First-principles data

crystal & system & method & remark & r‡(H–O) for the reacting atoms [Å] & r‡(C–O) for the reacting atoms [Å] & r‡(C–H) for the reacting atoms [Å] \\
\hline
methylated amorphous SiO$_2$ with 2.8 Si-CH$_3$/nm² and 1.4 OH/nm² (model of SiOCH) & reaction [C8H17O3P]H* + RuO4 → [C8H17O3P]ORuO2(OH)* at a full inhibitor layer of octylphosphonic acid (bound by OctPO3H2 + OH* → PC8H18O3* + H2O; 0.7 per nm²), surface cell area 1.45 nm² & r2SCAN+rVV10 & one patch of a glass that a learned potential made; the slab may have a lower form & 1.22 & 2.60 & 1.36 \\